Simulation summary

Q: What does transition-state theory on HSE06-D3(BJ)//r2SCAN+rVV10 give for the etch step (*O)SiF3 + HCl(g) → *OH + SiClF3(g) (HCl breaking the last Si-O back bond; once the site has reacted with 2 HF) on amorphous SiO2 surface with 4.1 fluorine atoms per square nanometer (at the Si that starts bonded to F at 1.56, F at 1.57, F at 1.57 and O at 1.60 Å, whose 1.60 Å bond breaks, 1.45 nm² cell) (remark: r2SCAN+rVV10 missed its lab check on barriers; one patch of a glass that a learned potential made; one site of one small amorphous model; the surface is metastable, as it has a lower form)?
A: The log10 of the forward rate per vacant site (s⁻¹) from the gas at a reactant partial pressure of 1 Torr and 25 °C is -18.9, the log10 of the forward rate per vacant site (s⁻¹) from the gas at a reactant partial pressure of 1 Torr and 250 °C is -10.0, the log10 of the forward rate per vacant site (s⁻¹) from the gas at a reactant partial pressure of 1 Torr and 600 °C is -5.1, the log base 10 of the per-second reaction rate constant of the adsorbed species at 25 °C is -12.0 and the log base 10 of the per-second reaction rate constant of the adsorbed species at 250 °C is -1.8.

Task: estimate the HSE06 ΔSCF on r2SCAN+rVV10 geometries result for a surface O atom (bonded to 3 Hf, and to Mg of the adsorbate; 0.6 Å below the adsorbate-free surface's top heavy atom; one of 2 alike) beside intact adsorbed MgCp2 on bare, unpassivated (-111) surface of the monoclinic polymorph of HfO2 (coverage 0.76 per nm²) (remark: its lab check passed, but had no case like this; partly dissociated, with a bond stretched by over 18%).
Answer: O 1s BE (vs. E_vac of the adsorbate-free surface, one-point calibration to experiment) 535.11 eV and O 1s core-level shift with respect to the substrate line -0.37 eV